{"compound": "Ba₂LuAlO₅", "space_group": "#11", "method": "HSE", "computed VBM–CBM gap [eV]": 4.88}
{"compound": "YTiTaO₆", "space_group": "#14", "method": "r2SCANh", "computed VBM–CBM gap [eV]": 4.88}
{"compound": "Ba₂DyBiO₆", "space_group": "#148", "method": "HSE", "remark": "4f levels left out", "computed VBM–CBM gap [eV]": 3.93}
{"compound": "V2SiTe4", "space_group": "P-1", "method": "HSE", "computed VBM–CBM gap [eV]": 1.29}
{"compound": "NaLiMgSiS₄", "space_group": "#7", "method": "r2SCAN+rVV10", "computed VBM–CBM gap [eV]": 4.00}
{"compound": "Lu₆WO₁₂", "space_group": "#14", "method": "HSE", "computed VBM–CBM gap [eV]": 4.27}
{"compound": "MgSi₁₂C₁₂", "space_group": "#187", "method": "HSE", "computed VBM–CBM gap [eV]": 1.49}
{"compound": "TiVO₃", "space_group": "#148", "method": "r2SCANh", "computed VBM–CBM gap [eV]": 1.45}
{"compound": "orthorhombic In₂W₃O₁₂", "method": "HSE", "computed VBM–CBM gap [eV]": 6.14}
{"compound": "PtZrO4", "space_group": "Cmmm", "method": "DD-r2SCANH with spin-orbit coupling", "computed VBM–CBM gap [eV]": 2.28}
{"compound": "CaCo2Si2", "space_group": "I4/mmm", "method": "GGA-PBEsol", "computed VBM–CBM gap [eV]": 0.00}
{"compound": "TiV₂O₇", "space_group": "#5", "method": "r2SCAN+U", "computed VBM–CBM gap [eV]": 2.58}
{"compound": "Zr₄S₅", "space_group": "#12", "method": "r²SCAN", "computed VBM–CBM gap [eV]": 0.00}
{"compound": "Fe₃Sn₂S₂", "space_group": "#166", "method": "r²SCAN", "computed VBM–CBM gap [eV]": 0.00}
{"compound": "CsInSb4", "space_group": "C2", "method": "r²SCAN", "computed VBM–CBM gap [eV]": 1.38}
{"compound": "InTeBr", "space_group": "#156", "method": "HSE", "computed VBM–CBM gap [eV]": 2.32}
{"compound": "LuTa7O19", "space_group": "P-6c2", "method": "HSE", "computed VBM–CBM gap [eV]": 4.85}
{"compound": "LuCu₆In₄GaO₁₂", "space_group": "#162", "method": "r²SCAN", "computed VBM–CBM gap [eV]": 0.88}
{"compound": "Be₂B₃C₂N₇", "space_group": "#1", "method": "HSE", "computed VBM–CBM gap [eV]": 3.35}
{"compound": "Cs2NaAs3O9", "space_group": "P213", "method": "DD-r2SCANH with spin-orbit coupling", "computed VBM–CBM gap [eV]": 7.86}
{"compound": "ZnBe₄Te₅", "space_group": "#160", "method": "G0W0 with spin-orbit coupling", "computed VBM–CBM gap [eV]": 2.53}
{"compound": "Pd₂HfS₆", "space_group": "#164", "method": "HSE", "computed VBM–CBM gap [eV]": 0.57}
{"compound": "HgS₂", "space_group": "#15", "method": "r²SCAN", "computed VBM–CBM gap [eV]": 1.11}
{"compound": "Rb5AlO4", "space_group": "P21/c", "method": "r²SCAN", "computed VBM–CBM gap [eV]": 2.04}
{"compound": "KIn₃Se₄", "space_group": "#97", "method": "HSE", "computed VBM–CBM gap [eV]": 2.10}
{"compound": "Sc₂CS", "space_group": "#194", "method": "HSE", "computed VBM–CBM gap [eV]": 0.39}
{"compound": "K₂Na₉LiAl₂As₆", "space_group": "#1", "method": "r²SCAN", "computed VBM–CBM gap [eV]": 1.22}
{"compound": "Tb3O4F", "space_group": "C2/m", "method": "HSE", "remark": "4f levels left out", "computed VBM–CBM gap [eV]": 5.70}
{"compound": "Na₆Ni₃Si₃₄", "space_group": "#166", "system": "treated as non-magnetic", "method": "HSE", "computed VBM–CBM gap [eV]": 0.00}
{"compound": "BiSb", "space_group": "R-3m", "method": "r2SCAN+rVV10", "computed VBM–CBM gap [eV]": 0.00}
{"compound": "Sb₃AsO₆", "space_group": "#2", "method": "r2SCAN+rVV10", "computed VBM–CBM gap [eV]": 3.38}
{"compound": "TbYSe₂", "space_group": "#166", "method": "r²SCAN", "remark": "4f levels left out", "computed VBM–CBM gap [eV]": 0.00}